Calculated properties

Crystal & Method & Remark & Binding strength at the deepest site, measured from the isolated atom (positive if bound) [eV] & Energy at the most stable site relative to an adatom on the pristine sheet [eV] \\
\hline
one Mn atom on suspended single-layer 1H-WSe$_2$ with a vacancy cluster of one W plus its six nearest-neighbour Se atoms & RPBE on r2SCAN+rVV10 geometries & the same calculation in r2SCAN+rVV10 missed its lab check; the empty opening is metastable & 4.61 & -4.70 \\